DFT results

[DD-RSH-CAM] Hg4 Mg2 Se3 Te3 (P1, No. 1): calculated energy gap = 1.0 eV